[r2SCAN+rVV10] antipolar orthorhombic (Pbca) Hf0.5Zr0.5O2 with Ga on 9.38% of the cation sites and V on 9.38% of the cation sites, stress-free, one quasi-random Hf13Zr13Ga3V3O64 cell (remark: not checked against measurements): energy relative to the polar Pca21 phase = 35.4 meV per formula unit
[DFT-PBEsol] monoclinic P21/c phase of Hf₀.₅Zr₀.₅O₂ with 3.12 cat.% Sr, a compensating O-vacancy site fraction of 1.56% and an uncompensated one of 1.56%, zero pressure, one Zr₁₆Hf₁₅SrO₆₂ SQS (remark: not checked against measurements): energy relative to the polar Pca21 phase = -37.8 meV per formula unit
[DFT-r2SCAN] non-polar orthorhombic (Pbcn) HfO2 with La on 6.25% of the cation sites and compensating vacancies on 1.56% of the O sites, with the dopants filling adjacent cation planes in turn, normal to the polar phase's b axis, unstrained Hf₃₀La₂O₆₃ supercell (remark: not checked against measurements): energy relative to the polar Pca21 phase = 30.0 meV per formula unit
[DFT-PBEsol] Ca/W co-doped tetragonal HfO₂ (P42/nmc) with 3.12% Ca and 3.12% W on the cation sites, zero pressure, one Hf₃₀CaWO₆₄ SQS (remark: the same calculation in r2SCAN+rVV10 missed its lab check): energy relative to the polar Pca21 phase = 51.7 meV per formula unit
[DFT-PBEsol] zinc and molybdenum co-doped ZrO₂, monoclinic P21/c polymorph, 6.25% and 6.25% of cation sites respectively, zero pressure, one Zr₂₈Zn₂Mo₂O₆₄ SQS (remark: not checked against measurements): energy relative to the polar Pca21 phase = -44.5 meV per formula unit
[DFT-PBEsol] Sr/Nb co-doped orthorhombic Pbcn HfO₂ with 3.12% Sr and 6.25% Nb on the cation sites, zero pressure, one Hf₂₉Nb₂SrO₆₄ SQS (remark: not checked against measurements): energy relative to the polar Pca21 phase = 56.7 meV per formula unit
[DFT (LDA)] Al/W co-doped orthorhombic Pbcn HfO₂ with 6.25% Al and 3.12% W on the cation sites, zero pressure, one Hf₂₉Al₂WO₆₄ SQS (remark: not checked against measurements): energy relative to the polar Pca21 phase = 78.8 meV per formula unit
[HSE06 on r2SCAN+rVV10 geometries] aluminum and phosphorus co-doped Hf₀.₅Zr₀.₅O₂, monoclinic P21/c polymorph, 3.12% and 3.12% of cation sites respectively, zero pressure, one Hf₁₅Zr₁₅AlPO₆₄ SQS (remark: not checked against measurements): energy relative to the polar Pca21 phase = -73.9 meV per formula unit
[r2SCAN+rVV10] Sc/V co-doped orthorhombic Pbcn HfO₂ with 6.25% Sc and 6.25% V on the cation sites, zero pressure, one Hf₂₈Sc₂V₂O₆₄ SQS (remark: not checked against measurements): energy relative to the polar Pca21 phase = 25.0 meV per formula unit
[DFT-r2SCAN] t-Hf₀.₅Zr₀.₅O₂ (space group P42/nmc) with 6.25% Si on cation sites and 1.56% uncompensated V_O per O site, zero pressure, one Hf₁₅Zr₁₅Si₂O₆₃ SQS (remark: the same calculation in r2SCAN+rVV10 missed its lab check; the tetragonal cell is distorted, and is tetragonal only on average): energy relative to the polar Pca21 phase = -12.7 meV per formula unit
[r2SCAN+rVV10] antipolar orthorhombic ZrO₂ (space group Pbca) in which lanthanum and scandium substitute for 3.12% and 3.12% of the cations, respectively, and 1.56% of the oxygen sites are left empty to compensate, zero pressure, one Zr₃₀LaScO₆₃ SQS (remark: not checked against measurements): energy relative to the polar Pca21 phase = -12.7 meV per formula unit
[DFT-PBEsol] non-polar orthorhombic (Pbcn) HfO2 with La on 12.5% of the cation sites and compensating vacancies on 3.12% of the O sites, with the dopants filling adjacent cation planes in turn, normal to the polar phase's c axis, unstrained Hf₂₈La₄O₆₂ supercell (remark: not checked against measurements; the polar phase is strongly distorted): energy relative to the polar Pca21 phase = 76.1 meV per formula unit